Simulation summary

Compound, Space group, System, Method, Remark, Result
VNiO4, "C2/c, #15", "Vac_O (q = 0) defect (3-fold site), 36-atom cell", optB88-vdW+U, -, net spin magnetisation per cell 8 μ_B; maximum spin magnetic moment on a single atom 1.570 μ_B
Cs3Li3As2, R-3m, "Pb substituting for Li, 1 in 12", PBEsol, -, net spin magnetisation per cell 1 μ_B; maximum spin magnetic moment on a single atom 0.105 μ_B
anticotunnite dilithium oxide, -, "Cr_Li defect (3-fold site), 1 in 32", LDA, -, net spin magnetisation per cell 5 μ_B; maximum spin magnetic moment on a single atom 3.976 μ_B
Mg2SiO4, P-3m1, "Co substituting for Si, 1 in 6", r2SCAN+rVV10, -, net spin magnetisation per cell 5 μ_B; maximum spin magnetic moment on a single atom 2.944 μ_B
V2WTaS8, "Pmm2, #25", "Sb_V defect (site 1 of 2), 1 in 4", rVV10, doubtful, net spin magnetisation per cell 1.884 μ_B
MgMn4O8, C2, "N substituting for O (site 4 of 4), 1 in 16", PBEsol, -, net spin magnetisation per cell 1 μ_B; maximum spin magnetic moment on a single atom 3.113 μ_B
Rb6Zn3PTe5, P1, middle pair, r2SCAN+D3(BJ), -, net spin magnetisation per cell 2 μ_B; maximum spin magnetic moment on a single atom 0.469 μ_B
NaRaIrH6, F-43m, "neutral Ra vacancy, 36-atom cell", PBEsol, -, net spin magnetisation per cell 2 μ_B; maximum spin magnetic moment on a single atom 0.357 μ_B